Simulation summary

- Pu2C3-type dilanthanum tricarbide, -1% uniaxial strain along [111]: PBE shortest C nearest-neighbour distance 1.331 Å, longest C–X distance (X = first-shell neighbor) 1.331 Å
- TaNbC (space group P2/m): PBEsol shortest C nearest-neighbour distance 2.177 Å, longest C–X distance (X = first-shell neighbor) 2.180 Å
- Hf₂TiC₃ (space group P2/m): PBEsol shortest C nearest-neighbour distance 2.214 Å, longest C–X distance (X = first-shell neighbor) 2.300 Å
- Hf₂Ta₃WC₆ (space group C2): PBE shortest C nearest-neighbour distance 2.220 Å, longest C–X distance (X = first-shell neighbor) 2.287 Å
- Ta₅NbC₃ (space group Cm): r²SCAN shortest C nearest-neighbour distance 2.184 Å, longest C–X distance (X = first-shell neighbor) 2.201 Å
- Si5C4Ge (space group Cm): PBE shortest C nearest-neighbour distance 1.591 Å, longest C–X distance (X = first-shell neighbor) 2.020 Å
- TiMoCN (space group Cm): PBEsol shortest C nearest-neighbour distance 1.986 Å, longest C–X distance (X = first-shell neighbor) 2.152 Å
- Ti₅NbC₃N₃ (space group Cm): r²SCAN shortest C nearest-neighbour distance 2.066 Å, longest C–X distance (X = first-shell neighbor) 2.177 Å